Computed values

formula, symmetry, method, atomic volume [Å3/atom]
MgYLa2O, P4/mmm, MS-PBEl, 25.6